Computed values

r²SCAN run on MgCd4Se4Te [Imm2] (remark: without LO-TO splitting) finished: highest-frequency Γ mode without LO–TO splitting = 292 cm⁻¹